Simulation summary

entrance-channel complex of the gas-phase TiI4 + H2O2 → Ti(OOH)I3 + HI protolysis, singlet by ωB97X-D3(BJ) => distance between the H and I atoms that become bonded in the reaction 2.57 Å, MBO of the H–I bond that forms in the reaction 0.09
TaI5 + HCl → TaClI4 + HI protolysis transition state in the gas phase, singlet path by ωB97X-D3(BJ) => length of the forming H–I bond 1.82 Å, H–I Mayer bond order (forming bond) 0.55